First-principles data

## Ti3SiSe8 in C2/m
DFT (r2SCAN) results
remark: doubtful: it includes the strain energy of another functional's geometry
formation energy: -0.88 eV/atom

## spinel MgIn2O4 in Fd-3m
DFT (LDA) results
remark: doubtful: it includes the strain energy of another functional's geometry
formation energy: -2.08 eV/atom

## tantalum monophosphide in #187
DFT (r2SCAN) results
formation energy: -1.01 eV/atom

## Pb3ZrTi2O9 in #8
DFT-PBE results
remark: doubtful: it includes the strain energy of another functional's geometry
formation energy: -2.50 eV/atom

## Ta3SiGe4 in #215
DFT-PBE results
remark: doubtful: it includes the strain energy of another functional's geometry
formation energy: 0.88 eV/atom

## Pb4C3Ge in #115
DFT (LDA) results
formation energy: 1.23 eV/atom

## InBSb2 in #156
RPBE+D3 results
remark: doubtful: it includes the strain energy of another functional's geometry
formation energy: 0.41 eV/atom

## WZrTe4 in #187
PET-MAD-S 1.6 (machine-learned potential) results
remark: doubtful: it includes the strain energy of another functional's geometry
formation energy: -0.48 eV/atom